Compound, Space group, Method, Volume [Å³ per atom]
WPt3, P63/mmc, EAM (force field), 16.0